DFT results

DFT-HSE06 gives Al2Au2MgBa (space group #164) a lowest optical phonon frequency at Γ (imaginary shown as negative) of 58.90 cm^-1. PET-OMat-S (machine-learned potential) predicts that GaCo3Sc2 (space group #166) (uniaxial [1-100] strain of -1%) has a lowest optical phonon frequency at Γ (imaginary shown as negative) of 102.3 cm^-1. PET-OMat-S (machine-learned potential) gives IrRuMnNb (space group #216) ((111)-plane biaxial strain: +1%, cell clamped out of plane) a lowest optical phonon frequency at Γ (imaginary shown as negative) of 152.1 cm^-1. DFT-PBEsol predicts that ordered InP0.2As0.8 (space group #119) has a lowest optical phonon frequency at Γ (imaginary shown as negative) of 42.56 cm^-1, a lattice thermal conductivity (κxx + κyy + κzz)/3 at 300 K of 19.97 W/mK, a basal-plane (⊥ c) lattice thermal conductivity at T = 300 K of 22.11 W/mK and an average κL at 300 K (isotopically pure) of 20.00 W/mK. When InP0.2As0.8 (alloy, F-43m) is measured, the thermal conductivity is 0.15 W/(cm K) (polycrystal, 300 K, melt-grown). DFT-r2SCAN predicts that Ti2Cr (space group Cmcm) (at 4 GPa) has a lowest optical phonon frequency at Γ (imaginary shown as negative) of 118.0 cm^-1. MACE-MPA-0 (machine-learned potential) predicts that Bi3O4Br (space group #123) has a lowest optical phonon frequency at Γ (imaginary shown as negative) of 48.09 cm^-1. DFT (LDA) gives InAuZr (space group #216) a lowest optical phonon frequency at Γ (imaginary shown as negative) of 159.8 cm^-1. DFT-HSE06 gives ordered In0.4Ga0.4Al0.2As (space group #119) (+0.8% equibiaxial strain in (001)) a lowest optical phonon frequency at Γ (imaginary shown as negative) of 51.05 cm^-1. DFT-r2SCAN gives CuNb2 (space group #69) a lowest optical phonon frequency at Γ (imaginary shown as negative) of 118.5 cm^-1. DFT-HSE06 predicts that ZnIrPt2 (space group #65) has a lowest optical phonon frequency at Γ (imaginary shown as negative) of 62.82 cm^-1. r2SCAN+D3(BJ) predicts that titanite-type CaGe2O5 (space group C2/c) (-3% uniaxial strain along [010]) has a lowest optical phonon frequency at Γ (imaginary shown as negative) of 85.92 cm^-1, a mean high-frequency relative permittivity of 3.512 and a n∞ (orientational average) of 1.874. PBEsol0 gives cobalt pyroarsenate (space group #12) (at 15 GPa) (remark: doubtful: the run may have ended in a false, metastable or unconverged electronic or spin state) a lowest optical phonon frequency at Γ (imaginary shown as negative) of -418.9 cm^-1.